With DFT (r2SCAN), we obtain for a tetragonal Be<sub>2</sub>BPN<sub>4</sub>(102) slab [I-42m, #121] an ionization potential of 5.7 eV.

Calculations on a chalcopyrite zinc tin nitride(110) slab [I-42d, #122] with DFT (r2SCAN) yield an ionization potential of 5.5 eV.

With DFT (r2SCAN), we obtain for a monoclinic NbSbO<sub>5</sub>(010) slab [Cc, #9] an ionization potential of 8.3 eV.

With DFT (r2SCAN), we obtain for a tetragonal BaB<sub>2</sub>C<sub>2</sub>(201) slab [P4/mbm, #127] an ionization potential of 3.1 eV.

With DFT (r2SCAN), we obtain for a triclinic Ti<sub>3</sub>MgO<sub>7</sub>(10-2) slab [P-1, #2] an ionization potential of 7.6 eV.

Calculations on a tetragonal Ga<sub>2</sub>BeSe<sub>4</sub>(103) slab [I-42m, #121] with r2SCAN+rVV10 yield an ionization potential of 6.4 eV.

With DFT (r2SCAN), we obtain for a monoclinic Sn<sub>5</sub>ZrZnO<sub>13</sub>(100) slab [C2/m, #12] an ionization potential of 7.4 eV.

With DFT (r2SCAN), we obtain for a monoclinic Ta<sub>3</sub>LiO<sub>8</sub>(001) slab [P2<sub>1</sub>/c, #14] an ionization potential of 8.9 eV.

With r2SCAN+U+rVV10, we obtain for the (11-2) surface of CaTiF5 [C2/c] an ionization potential of 4.5 eV.

Calculations on a monoclinic PdH<sub>2</sub>S<sub>4</sub>(001) slab [C2/m, #12] with r2SCAN+rVV10 yield an ionization potential of 5.0 eV.

Calculations on an orthorhombic Cu<sub>2</sub>La<sub>2</sub>O<sub>5</sub>(010) slab [Cmcm, #63] with r2SCAN+U+rVV10 yield an ionization potential of 6.0 eV.

Calculations on a monoclinic Bi<sub>4</sub>TeSe<sub>5</sub>(001) slab [P2/m, #10] with r2SCAN+rVV10 yield an ionization potential of 5.9 eV.